According to DFT-r2SCAN, Ba(Hf)–Sr(Hf) in m-HfO2 (charge -2, on the O site with 3 Hf at 2.04 to 2.14 Å) (remark: such values missed their lab check) has an initial-state O 1s core-level shift ΔEB with respect to the perfect crystal for the atom at 1.4 Å from the defect centre of 1.91 eV, an initial-state O 1s core-level shift ΔEB with respect to the perfect crystal for the atom at 2.5 Å from the defect centre of -1.44 eV, an initial-state O 1s core-level binding-energy shift relative to the perfect crystal (single atom 2.7 Å from the defect center, lower value of the 2 inequivalent sites at that distance) of -0.71 eV, an O 1s BE(defective) − BE(pristine), initial state only, single atom, higher-valued of 2 kinds of site at 2.7 Å from the defect centre of 2.55 eV, an initial-state O 1s core-level binding-energy shift relative to the perfect crystal (single atom 2.8 Å from the defect center, lower value of the 2 inequivalent sites at that distance) of -0.85 eV and an O 1s BE(defective) − BE(pristine), initial state only, single atom, higher-valued of 2 kinds of site at 2.8 Å from the defect centre of -0.63 eV. At the DFT-r2SCAN level, C on O's site next to La on Hf's site in HfZrO4 [Pc] (polar orthorhombic phase, Hf and Zr in alternate (001) planes, charge +1, on the O site with 2 Hf at 2.12 to 2.24 Å and 2 Zr at 2.15 to 2.26 Å) (remark: such values missed their lab check) shows an initial-state O 1s core-level shift ΔEB with respect to the perfect crystal for the atom at 4.6 Å from the defect centre of 0.41 eV and an initial-state O 1s core-level shift ΔEB with respect to the perfect crystal for the atom at 5.0 Å from the defect centre of 0.43 eV. According to DFT-r2SCAN, La(Hf)–V(O) in HfSiO4 [I41/amd] (charge +1) (remark: such values missed their lab check) has an initial-state O 1s core-level shift ΔEB with respect to the perfect crystal for the atom at 2.3 Å from the defect centre of 0.17 eV, an initial-state O 1s BE shift vs. the perfect crystal (avg. of 2 atoms, 2.5 Å from defect center) of -0.07 eV, an initial-state O 1s BE shift vs. the perfect crystal (avg. of 2 atoms, 2.6 Å from defect center) of -0.24 eV, an initial-state O 1s BE shift vs. the perfect crystal (avg. of 2 atoms, 3.2 Å from defect center) of 0.49 eV, an initial-state chemical shift of the oxygen 1s binding energy, referenced to the perfect host, for the atom with the 3rd highest value among 3 distinct kinds located 3.3 Å from the centre of the defect of -0.20 eV and an initial-state ΔEB(O 1s) w.r.t. perfect crystal (one atom at r = 3.3 Å from defect center, 2nd highest value of 3 site types at this r) of -0.11 eV.